Simulation summary

The initial uptake of tricarbonyl(trimethylenemethane)ruthenium with no inhibitor on bare Ru(0001) versus aminated monoclinic HfO2(001), with 3.8 bridging NH2 and 3.8 bridging OH per nm² (precursor at 10 Pa) was studied in transition-state theory on r2SCAN+rVV10 (no better than guessing on published processes) (remark: this method missed its lab check on sticking probabilities; first steps on ideal surfaces, not a film's selectivity; the slab has a lower form; this approach missed its lab check on selectivity; uptake on Ru(0001) may be too high; uptake on nitrided HfO2 may be too low), where its log10 of the uptake rate on Ru(0001) over that on nitrided HfO2 (350 °C) equals 12.3.